DFT results

At the GGA-PBEsol level, CoPd3Cu2Sn6 [P-3m1, no. 164] shows a density of states within about 0.4 eV of the Fermi energy of 0.498 states/eV per atom.
According to GGA-PBEsol, Ti5Mo2C3N4 [Cm] (+1.5% biaxial strain in the (001) plane) has a density of states within about 0.4 eV of the Fermi energy of 0.425 states/eV per atom, a strain energy E_s of 7.370 meV per atom and an average of the two in-plane principal stresses (tension taken as positive) of 8.175 GPa.
At the r²SCAN level, HfRe2 [P63/mmc] shows a density of states within about 0.4 eV of the Fermi energy of 0.779 states/eV per atom.
According to r²SCAN, La2Ag3Cu3Al4 [Amm2, no. 38] (+0.8% uniaxial strain along [010]) has a density of states within about 0.4 eV of the Fermi energy of 0.423 states/eV per atom, a strain energy E_s of 0.461 meV per atom and a uniaxial stress σ (positive in tension) of 0.864 GPa.